Simulation summary

the reaction Ni(dmap)2(g) + 1/2 [Al(N(CH3)2)3]2(g) → Ni(s) + Al(N(CH3)2)2(dmap)(g) + Hdmap(g) + CH3NCH2(g), Hdmap: 1-dimethylamino-2-propanol, dmap: 1-dimethylamino-2-propoxide | RPBE//rev-vdW-DF2 (remark: this method missed its lab check, putting depositions too far uphill) | electronic reaction energy -0.74 eV | reaction free energy with each gas at 1 bar (200 °C) -2.35 eV | reaction free energy with each gas at 1 bar (300 °C) -2.66 eV | reaction free energy with each gas at 1 bar (400 °C) -2.97 eV
GdScO$_{3}$ (perovskite), (111)-oriented film under +2% biaxial strain, space group P21/c, pseudocubic setting with a ≤ b ≤ c | DFT (PBEsol) (remark: not checked against measurements) | lattice constant a 3.933 Å | lattice constant b 3.933 Å | lattice constant c 4.017 Å | volume per formula unit 62.03 Å³ | mean bond angle at the anions that join octahedra 140.9 degrees | largest deviation of a cell angle from 90° 2.5 degrees
gas-phase protonolysis TS for MoF$_{5}$ + N$_{2}$H$_{4}$ → Mo(NH$_{2}$NH)F$_{4}$ + HF, on the doublet potential energy surface | ωB97X-D3(BJ) | Mo-F distance (breaking bond) 2.21 Å | Mo-F Mayer bond order (breaking bond) 0.41 | H-N distance (breaking bond) 1.31 Å | H-N Mayer bond order (breaking bond) 0.39 | Mo-N distance (forming bond) 2.10 Å | Mo-N Mayer bond order (forming bond) 1.24
chemisorbed Si on stepped Ru(10$\bar{1}$5), Si coverage 1.0 atoms/nm², lowest-energy site | rev-vdW-DF2 | height of Si above the clean surface's top atoms 0.41 Å | distance from Si to the nearest Ru 2.42 Å | Bader charge of Si 0.33 e
Sc- and Mo-codoped o-Hf$_{0.5}$Zr$_{0.5}$O$_{2}$ (Pca2₁), Sc at 12.5% and Mo at 6.25% of the cation sublattice, zero external stress, random alloy modelled by one Hf$_{13}$Zr$_{13}$Sc$_{4}$Mo$_{2}$O$_{64}$ SQS | DFT-LDA (remark: not checked against measurements) | Hill bulk modulus 206 GPa | Hill shear modulus 105 GPa
M-phase (P21/c) Hf$_{0.5}$Zr$_{0.5}$O$_{2}$ ($\bar{1}$11) film with 6 layers of metal ions and vacuum on both sides, Hf and Zr in alternating planes, unpassivated surfaces, 1 Mg replacing Hf and 1 O vacancy per 44-Å² cell, dopants centrally placed | r2SCAN+rVV10 (remark: not checked against measurements) | mean change on doping in the bond vectors of cation layer 1 (counted from the surface, mean of both faces) 0.06 Å | mean change on doping in the bond vectors of cation layer 2 (counted from the surface, mean of both faces) 0.08 Å | mean change on doping in the bond vectors of cation layer 3 (counted from the surface, mean of both faces) 0.23 Å
hydroxylated monoclinic ZrO2(-111), with 4.5 bridging OH per nm², surface Zr atom (bonded to 6 O, and to F of the adsorbate; 1.5 Å below the adsorbate-free surface's top heavy atom; one of 2 alike) beside intact adsorbed WF6, coverage 0.75 per nm² | r2SCAN on r2SCAN+rVV10 geometries (remark: a bond of the surface opens) | Bader charge of Zr (ground state) 2.69 e | Bader charge of Zr (with the core hole, counting its charge) 2.75 e | range of the initial-state Zr 3d5/2 shifts over the like atoms (highest less lowest) 0.06 eV
the reaction CH3CH2I* → CH2CH2I* + H* on Mo(110) precovered with 1.1 PhMe per nm², 1.75 nm² cell | harmonic transition-state theory on rev-vdW-DF2 (remark: this method missed its lab check on clean surfaces' barriers; the path may rise further; any barrier to entering the layer is left out; only an estimate, as no saddle converged; further bonds break past the saddle) | log10 of the reaction probability per collision from the gas (300 °C, if the layer doesn't block it) 0.0
the gas-phase protolysis Ta(OH)2Br3 + H2O → Ta(OH)3Br2 + HBr | ωB97X-D3(BJ) | reaction entropy at 298 K and 1 bar 8.2 J/(mol K) | zero-point contribution to the reaction enthalpy -6.7 kJ/mol
aqueous cleavage of the Si-As bond of SiF3-AsH2 (a cluster model of arsenic-doped silicon) by water, +3 explicit H2O, pure H2O, associative | PBE0-D3(BJ)/SMD//B3LYP-D4 (remark: this method missed its lab check; the change with temperature is unreliable) | log10 of the Eyring rate per bond in s⁻¹ (80 °C, in pure water) 5.0 | log10 of the Eyring rate per bond in s⁻¹ (160 °C, in pure water) 4.9
pristine Pt(111), N atom (in NH; bonded to H, and to 3 Pt of the surface) of the adsorbed product of the step NH2* → NH* + H* (earlier: NH2 is adsorbed alone), coverage 0.94 × 10¹⁴ cm⁻² | r2SCAN on r2SCAN+rVV10 geometries (remark: the program warned about the relaxation's electronic state; the product may have lower forms) | Bader charge of N (ground state) -0.90 e | Bader charge of N (with the core hole, counting its charge) -1.05 e | adsorbate's gain of Bader electrons with the core hole (which overstates the charge transfer) 0.97
pristine AlN(10$\bar{1}$0), ordered monolayer of the sulfonic acid C6H6O3S (R-SO3H → RSO3* + H*, R = phenyl, H* on a surface anion), 2.59 molecules/nm², 2 per cell | BEEF-vdW on rev-vdW-DF2 geometries (remark: this kind of calculation missed its lab check; such changes were mostly too negative) | change in work function on coating (the step in the vacuum level, with no band bending) -0.88 eV
the gas-phase ion-pair formation e⁻ + MnCp(CO)2(PF3) → Mn(CO)2(PF3)⁺ + Cp⁻ + e⁻ | ωB97M-V//ωB97X-D3(BJ) (remark: not checked against measurements; the double hybrid and the other functionals disagree) | thermochemical threshold energy at 0 K 9.30 eV
aqueous [TiO(C3H4O3)(OH)2]²⁻, distorted trigonal bipyramidal, singlet, ligand bound by 1 alcohol O and 1 carboxyl O; ligand, in any protonation state: L-lactate | ωB97M-V/SMD//B3LYP-D4 with no outer waters | intrinsic atomic orbital charge on Ti 1.37 e | intrinsic atomic orbital charge on the L-lactate ligand -1.36 e | mean intrinsic atomic orbital charge per hydroxide ligand -0.56 e | intrinsic atomic orbital charge on the oxo ligand -0.88 e | intrinsic atomic orbital charge on the most positive H 0.386 e
adsorbed CH$_{3}$ on Al-terminated Al$_{3}$Ti(110) carrying 17.9 pre-adsorbed Ti per nm², 1.4 nm² of surface per periodic cell | rev-vdW-DF2 (remark: this method missed its lab check on clean surfaces; the program warned about an electronic state) | adsorption energy (negative if bound) -3.07 eV | change in adsorption energy from the clean surface (positive if weaker) -1.13 eV
amorphous mixed oxide of indium, gallium and zinc in the atomic proportions 1:3:6, In atom (bonded to 4 O; 3.60 Å from the defect) at an O vacancy with one H 3.6 Å away (charge -1; as H on metal; the missing O was bonded to 4 Zn; the metals nearest to the vacant site are Zn at 1.6 Å, In at 1.6 Å, Zn at 1.9 Å, Zn at 3.3 Å and Zn at 3.5 Å) | LAK on r2SCAN geometries (remark: such values missed their lab check, which had only other elements; a learned potential made the glass; metals trap two of the electrons, and in HSE06 such forms are almost never as stable as charge +1; the sign means little, as η is near 1) | quadrupole coupling C_Q of ¹¹⁵In 249 MHz
H interstitial in 1:4:1 (In:Ga:Zn) amorphous In-Ga-Zn oxide, sample mean | r2SCAN + transition-state theory (remark: a learned potential made the glass; the activation energy is too high, to judge by measurements) | log10 of the defect's diffusivity in cm²/s (charge +1, at 100 °C) -19.3 | log10 of the defect's diffusivity in cm²/s (charge +1, at 200 °C) -15.5
indium gallium oxide (amorphous, 1 In per 2 Ga), O atom (bonded to 3 Ga; 2.86 Å from the defect) at an O vacancy (charge +2; the missing O was bonded to 3 Ga; nearest metals Ga at 1.9 Å, Ga at 2.1 Å, Ga at 2.4 Å, Ga at 3.1 Å and In at 3.3 Å) | r2SCAN meta-GGA (remark: not checked against measurements; a learned potential made the glass; without the cell's charged background, about 0.2 eV higher per unit of positive charge; with the core hole its sign may differ) | initial-state O 1s binding-energy shift (relative to its element's mean in the defect-free film) 0.52 eV | initial-state O 1s binding-energy shift (relative to the same atom without the defect) 0.20 eV
amorphous Si$_{44}$O$_{66}$ (SiOₓ, x = 1.5), one HF molecule, at one cell's bottleneck, in a ring of 8 Si and 7 O atoms, centred 1.81 Å from the nearest atom of the undisturbed glass, closest contact H to O 1.68 Å | r2SCAN+rVV10 (remark: not checked against measurements; the glass is a bond-switching model) | barrier to permeation (highest point of the easiest path through the glass, relative to the free gas) 0.43 eV | barrier to diffusion (highest point of the easiest path through the glass, relative to the lowest site) 1.04 eV | zero-point correction to the barrier to permeation 0.08 eV
clean m-HfO$_{2}$(001), F atom (bonded to 2 Hf of the surface; one of 2 alike) of reacted XeF2 (split into Xe (on Hf) and 2 × F (on Hf)), coverage 0.95 × 10¹⁴ cm⁻² | r2SCAN on r2SCAN+rVV10 geometries (remark: the surface is metastable, as it has a lower form; other products may be lower) | Bader charge of F (ground state) -0.76 e | Bader charge of F (with the core hole, counting its charge) -0.01 e | adsorbate's gain of Bader electrons with the core hole (which overstates the charge transfer) 0.23
3R-molybdenum disulfide [R3m], lithium substitutional on molybdenum | r2SCAN+rVV10 | Bader charge of the Li atom (defect charge 0) 0.88 e | Bader charge of the Li atom (defect charge -3) 0.88 e
OH-terminated α-cristobalite SiO$_{2}$(101) (4.9 single silanols/nm²), etch step (*NH)3SiF + HF(g) + HF(g) → (*NH)2SiF2 + *NH2 + HF(g) (HF breaking the Si-N back bond, with a second HF as the proton's relay; NH in place of three of the site's O neighbours), simulation cell with a 1.63 nm² cross-section parallel to the surface | HSE06-D3(BJ)//r2SCAN+rVV10 (remark: r2SCAN+rVV10 missed its lab check on barriers; a higher saddle may lie on the way; the saddle covers only a later part of the step; the saddle covers only part of the step) | reverse barrier (from the adsorbed products) 0.32 eV
CH$_{2}$NH$_{2}$* → CHNH$_{2}$* + H* on the Ni/Si-terminated NiSi(010) surface (lattice parameters b < a < c) | harmonic transition-state theory on r2SCAN+rVV10//rev-vdW-DF2 (remark: the same calculation in rev-vdW-DF2 missed its lab check on barriers) | log10 of the forward rate constant in s⁻¹ (200 °C) -1.0 | log10 of the forward rate constant in s⁻¹ (300 °C) 1.6 | log10 of the forward rate constant in s⁻¹ (400 °C) 3.5 | log10 of the backward rate constant in s⁻¹ (300 °C, per site at unit coverages) 2.8
boron nitride (BN), B primary knock-on atom (PKA), h-BN structure, bonded to 3 N, 192-atom cell, 0 K, r2SCAN+rVV10 lattice parameters, PKA direction [0.37 -1 0.63 0.62] in four-index notation, 58° off-bond, 0.6 Å impact parameter on the N atom 4.1 Å ahead, individual trajectory, recoil energy 39.1 eV | r2SCAN molecular dynamics | kinetic energy of the struck atom (at 257.9 fs) 0.08 eV
hexagonal lanthanum oxide, carbon substitutional on oxygen, μ$_{tot}$(q = +5) = 1 μB, μ$_{tot}$(q = +4) = 0 μB, q = +4 in a metastable atomic configuration | DD-r2SCAN + one-dimensional multiphonon theory with HSE06 coupling (remark: one charge is never the lowest (negative U); an unsure charge correction; other routes probably dominate; such values missed their lab check badly, and real capture can be far faster) | direct multiphonon capture cross-section at 300 K (electron capture at charge +5) 2.8e-19 cm²
gallium zinc oxide (amorphous, 1 Ga per 5 Zn), Zn atom (bonded to 4 O; 3.49 Å from the defect) at interstitial H (charge +1; as a hydroxyl; nearest metals Zn at 2.4 Å, Zn at 2.6 Å, Zn at 3.1 Å, Ga at 3.1 Å and Zn at 3.1 Å) | HSE06 on r2SCAN geometries (remark: such values missed their lab check; a learned potential made the glass) | quadrupole coupling C_Q of ⁶⁷Zn 40.1 MHz
reaction [Fe(C$_{2}$H$_{4}$NO$_{2}$)$_{2}$(H$_{2}$O)$_{2}$]⁺ + C$_{2}$H$_{4}$NO$_{2}$⁻ ⇌ [Fe(C$_{2}$H$_{4}$NO$_{2}$)$_{3}$] + 2 H$_{2}$O in aqueous solution, ligand, in any protonation state: glycinate | ωB97M-V/C-PCM//B3LYP-D4 with no outer waters (remark: the same calculation in ωB97M-V/SMD missed its lab check) | log10 of the binding constant at 25 °C 21.0
tungsten (W) [Im$\bar{3}$m], Mg replacing W at a ⟨100⟩ dislocation of edge character, slip vector ⟨100⟩ on (011), line sense along ⟨011⟩, one defect per 8.9 Å of dislocation length | r2SCAN on PBEsol geometries (remark: this method missed its lab check) | binding energy to the dislocation (positive if they attract) 1.16 eV
TiSi$_{2}$O$_{6}$ with an amorphous structure, one H2O molecule, at one cell's bottleneck, in a ring of 4 Ti, 5 Si and 9 O atoms, centred 1.92 Å from the nearest atom of the undisturbed glass, closest contact H to O 2.21 Å | r2SCAN+rVV10 (remark: not checked against measurements; a learned potential made the glass; a lower path may be missing) | barrier to permeation (highest point of the easiest path through the glass, relative to the free gas) -0.10 eV | barrier to diffusion (highest point of the easiest path through the glass, relative to the lowest site) 1.34 eV | zero-point correction to the barrier to permeation 0.11 eV
hafnon (hafnium silicate), fluorine substitutional on oxygen paired with a titanium substitutional on hafnium, 0 charge state, S = 1/2, symmetry close to Cs | HSE06 hybrid DFT | net spin on all the F atoms 0.02 electrons | net spin on all the Hf atoms 0.01 electrons | net spin on all the O atoms 0.05 electrons | net spin on all the Si atoms 0.00 electrons | net spin on all the Ti atoms 0.92 electrons
atomic H adsorbed on Al-terminated θ-CuAl2(001) precovered with 2.2 dmap per nm², 1.83 nm² cell, dmap: 1-dimethylamino-2-propoxide | rev-vdW-DF2 (remark: this method missed its lab check on clean surfaces; the surface itself rearranges) | formation energy (against H2(g)) -0.30 eV
wurtzite gallium nitride, lithium substitutional on gallium paired with a sulfur substitutional on nitrogen, charge 0, spin 1/2, about Cs symmetry, nucleus: Ga with 4 N at 1.92 to 1.97 Å, 1.97 Å from the atom with the most spin | HSE06 hybrid DFT (remark: the isotropic part lacks core polarization) | isotropic ⁶⁹Ga hyperfine coupling a -94.3 MHz | axial ⁶⁹Ga hyperfine coupling b (A∥ = a + 2b) 3.34 MHz